Simulation summary

Formula; Symmetry; System; Theory; Remark; Surface energy σ [J/m^2]
NaCd2ScHf2S8; P2221; (102) surface; r2SCAN+rVV10; -; 0.65
BeZnGe2As4; I-4; (110) surface; r²SCAN; perhaps lowered by a distortion; 0.90
Na2LiBa4AgTe4F4; #16; (101) slab; r2SCAN+rVV10; -; 0.59
lanthanum sesquioxide (La2O3); #167; (10-14) slab; r²SCAN; -; 0.95
PaAl3; #221; (211) slab; r²SCAN; -; 1.43
Ra9Pd6O2; #148; (10-11) slab; r²SCAN; -; 0.41
Be5Sb2Te4; Pnma; (210) surface; r2SCAN+rVV10; -; 0.68
Zr16O7N17; P1; (11-3) surface; r²SCAN; -; 1.31